Computed values

| crystal | functional | remark | E_ads (vs. isolated atom, negative = bound) [eV] |
|---|---|---|---|
| Mo monomer on a monolayer of Ir strained pseudomorphically to Ru(0001) | PBEsol | the same calculation in r2SCAN+rVV10 missed its lab check on metal adatoms; the added element's arrangement is assumed | -5.817 |
| single Ta atom adsorbed on Mo(110) | PBEsol | the same calculation in r2SCAN+rVV10 missed its lab check on metal adatoms | -7.678 |
| a single Rh adatom on Rh(111) with Co in a quarter of its top layer | r2SCAN+rVV10 | this method missed its lab check on metal adatoms; the added element's arrangement is assumed | -4.603 |
| Ru monomer on a monolayer of Pd strained pseudomorphically to Cu(111) | PBEsol | the same calculation in r2SCAN+rVV10 missed its lab check on metal adatoms; a lower site may have been missed; the adatom is metastable, as it's lower once it enters or rearranges the surface; the adatom is partly embedded, or the surface buckles under it; the added element's arrangement is assumed | -4.198 |